{"formula": "TiNb₂Co₂NiSi₃", "sg": "P2₁/c", "case": "(2 0 -1) surface, treated as non-magnetic", "xc": "DFT-r2SCAN", "surface formation energy [J/m^2]": 2.67}
{"formula": "Cu₂MgSiTe₄", "sg": "Pmn2₁", "case": "(1 1 0) surface", "xc": "r2SCAN+rVV10", "surface formation energy [J/m^2]": 0.36}
{"formula": "hexagonal Ni₂In", "sg": "P6₃/mmc", "case": "(10-11) surface, treated as non-magnetic", "xc": "DFT-r2SCAN", "surface formation energy [J/m^2]": 1.24}
{"formula": "Mo₂CS₂", "sg": "Cmcm", "case": "(0 1 0) surface", "xc": "DFT-r2SCAN", "surface formation energy [J/m^2]": 0.03}
{"formula": "SrLaScSiO₆", "sg": "R3", "case": "(02-21) surface", "xc": "DFT-r2SCAN", "surface formation energy [J/m^2]": 1.20}
{"formula": "HfMo₂N₄", "sg": "Pnnm", "case": "(1 2 1) surface", "xc": "DFT-r2SCAN", "surface formation energy [J/m^2]": 2.26}
{"formula": "ZrWMn", "sg": "Imma", "case": "(0 0 1) surface", "xc": "DFT-r2SCAN", "surface formation energy [J/m^2]": 2.58}
{"formula": "CuGa₁₅As₁₅At", "sg": "Cm", "case": "(1 0 0) surface", "xc": "DFT-r2SCAN", "surface formation energy [J/m^2]": 0.50}
{"formula": "Hf₂₆N₃₅", "sg": "C2/m", "case": "(1 0 0) surface", "xc": "DFT-r2SCAN", "surface formation energy [J/m^2]": 1.29}
{"formula": "FeCo₆Ge₃", "sg": "P2₁/m", "case": "(1 0 -2) surface", "xc": "DFT-r2SCAN", "surface formation energy [J/m^2]": 1.32}
{"formula": "Ni₄Ga₂Ge₅", "sg": "R-3m", "case": "(01-15) surface, treated as non-magnetic", "xc": "DFT-r2SCAN", "surface formation energy [J/m^2]": 0.90}
{"formula": "SrNiGa3", "sg": "I4mm", "case": "(103) surface, no spin", "xc": "DFT-r2SCAN", "surface formation energy [J/m^2]": 0.99}
{"formula": "kagome FeSn", "case": "(30-31) surface", "xc": "DFT-r2SCAN", "surface formation energy [J/m^2]": 1.11}
{"formula": "CsTi2TaS6", "sg": "P-6c2", "case": "(11-24) surface", "xc": "DFT-r2SCAN", "surface formation energy [J/m^2]": 0.32}
{"formula": "Zr₃C", "sg": "R-3m", "case": "(0001) surface", "xc": "DFT-r2SCAN", "surface formation energy [J/m^2]": 1.66}
{"formula": "Nb₅Si₃", "sg": "I4/mcm", "case": "(1 0 0) surface", "xc": "DFT-r2SCAN", "surface formation energy [J/m^2]": 2.66}